Simulation summary

| compound | space group | case | theory | result |
|---|---|---|---|---|
| Ge2C | P-3m1 | on the lattice of Si2C | LDA | theoretical band-gap energy 0.00 eV |
| FeCo2 | P-3m1 | - | PET-OMat-S (machine-learned potential) | mean atomic volume 11.2 Å³ per atom |
| HfGeTa2O8 | Pmm2 | - | rVV10 | ΔH_f -2.68 eV/atom |
| TaWN | P3m1 | - | PBEsol | mean atomic volume 12.6 Å³ per atom |
| NbZrTiO6 | P3m1 | - | LDA | density of states within about 0.2 eV of the Fermi energy 0.525 states/eV per atom; DOS spin polarization near E_F 73.17 %; largest local spin magnetic moment μ_spin 0.343 μ_B |
| TiVWGe6 | P2 | uniaxial [010] strain of -1.2% | MACE-MPA-0 (machine-learned potential) | ΔE vs. the undeformed cell 2.034 meV/atom; uniaxial stress (+ tensile, − compressive) -3.543 GPa |
| Ga4Al2N5P | P3m1 | - | LDA | ΔH_f -0.77 eV/atom |
| ordered W0.75Mo0.25Si2 | P2/m | (010) plane strained biaxially by -3% | r2SCAN | longest Mo bond length in the first coordination shell 2.615 Å; lattice strain Δd/d_0 of the (010) planes 1.024 % |
| GeSi3 | R3m | at 1 GPa | PET-OMAD-S (machine-learned potential) | frequency of the lowest Γ-point optical mode (negative values denote imaginary frequencies) 82.19 cm^-1 |
| ordered KCl0.6Br0.4 | R-3m | - | PET-OMAD-S (machine-learned potential) | mean atomic volume 32.2 Å³ per atom |
| Al2SbBi | R3m | - | PBEsol+D3 | frequency of the lowest Γ-point optical mode (negative values denote imaginary frequencies) 38.83 cm^-1 |
| SnPb3Se2Te2 | Pm | - | r2SCAN | ΔH_f -0.51 eV/atom |
| hexagonal epsilon-niobium nitride | - | - | LAK | density of states within about 0.2 eV of the Fermi energy 0.604 states/eV per atom |
| PdNi7 | Pmmm | (001) plane strained biaxially by -0.75% | PBE | density of states within about 0.2 eV of the Fermi energy 1.669 states/eV per atom; DOS spin polarization near E_F -79.86 %; largest local spin magnetic moment μ_spin 0.678 μ_B; ΔE vs. the undeformed cell 1.374 meV/atom; average in-plane stress (σ_xx + σ_yy)/2 (tensile > 0) -2.383 GPa |
| ordered Ga0.5Al1.5O3 | R-3 | - | MACE-MPA-0+D3(BJ) (machine-learned potential) | mean atomic volume 9.3 Å³ per atom |
| NbWAsP3 | Cm | - | PET-OMAD-S (machine-learned potential) | mean atomic volume 15.5 Å³ per atom |